Calculated properties

Q: What does HSE06 give for a Zn dopant on a Ga site in hexagonal AuGaSc in P-62m, #189 (with 11.1% zinc)?
A: The near-Fermi-level density of states (DOS, window half-width ≈ 0.4 eV) is 0.224 states/eV per atom.

Q: What does HSE06 give for the (100) face of monoclinic CuNiO2 in C2/m, #12 (slab thickness = 7.2 Å) (remark: doubtful)?
A: The maximum site-projected spin moment is 1.658 Bohr magnetons.

Q: What does LDA give for tetragonal AlHf8 in I4/mmm, #139?
A: The calculated electronic band gap is 0.0 eV.

Task: estimate the PET-MAD-S 1.6 (machine-learned potential) result for the (100) face of tetragonal Ge2RuZr2 in P4/mbm, #127 (slab thickness = 6.4 Å).
Answer: surface energy per unit area 2.1 J m⁻²

Q: What does SCAN give for Ca12SnSi3O4 in Im-3m (remark: doubtful: it includes the strain energy of another functional's geometry)?
A: The formation energy referenced to the Pm-3m phases of Ca3SnO and Ca3SiO is 2.485 meV per atom.

Task: estimate the r²SCAN result for rhombohedral AsLa2Sb in R-3m, #166.
Answer: unit cell dimension a 4.498 angstrom and length of lattice vector c 22.19 angstrom

Task: estimate the PBEsol result for monoclinic Ge2Ir7NiSn2 in Cm, #8.
Answer: calculated electronic band gap 0.0 eV

Q: What does r²SCAN give for the (11-20) face of rhombohedral C4MoTi3 in R-3m, #166 (slab thickness = 6.1 Å)?
A: The surface energy per unit area is 3.4 J m⁻².

Task: estimate the r²SCAN result for a sheet of ScBiTe3 (remark: doubtful).
Answer: conduction band minimum below the vacuum level 4.6 eV

Q: What does r2SCAN+rVV10+SOC give for the (110) face of monoclinic Br4Cs2F2Ta in C2/m, #12 (slab thickness = 12.2 Å)?
A: The work function Φ is 3.5 eV.

Q: What does r²SCAN give for Sr4MgZn3 in Pmm2?
A: The near-Fermi-level density of states (DOS, window half-width ≈ 0.4 eV) is 0.850 states/eV per atom.

Task: estimate the PET-MAD-S 1.6 (machine-learned potential) result for a Bi dopant on a Te site in orthorhombic AuSbTe2 in Cmmm, #65 (substitution level 1/16).
Answer: substitution energy 0.2 eV

Q: What does HSE06 give for a neutral missing Ir atom in tetragonal AgCCa2Ir in P4/mmm, #123 (pure-element reservoirs, 30-atom supercell) (remark: doubtful: it includes the strain energy of another functional's geometry)?
A: The formation energy E_f is 4.1 eV.

Task: estimate the PBEsol result for the (10-10) face of hexagonal AlBaCu2 in P63/mmc, #194 (slab thickness = 7.4 Å).
Answer: near-Fermi-level density of states (DOS, window half-width ≈ 0.2 eV) 0.544 states/eV per atom

Q: What does EV93 give for the (001) face of tetragonal Rh2Ta in I41/amd, #141 (slab thickness = 17.9 Å)?
A: The near-Fermi-level density of states (DOS, window half-width ≈ 0.2 eV) is 0.550 states/eV per atom.

Task: estimate the HSE12s result for the (001) face of orthorhombic CuMnPt3 in Cmcm, #63 (slab thickness = 5.8 Å) (remark: not the ground state).
Answer: work function Φ 4.8 eV